{"compound": "MoTaSe2S2", "space_group": "P3m1", "system": "4 + 4 superlattice", "method": "rev-vdW-DF2", "remark": "doubtful", "electronic DOS in a window of about ±0.4 eV centered on the Fermi energy [states/eV per atom]": 0.368}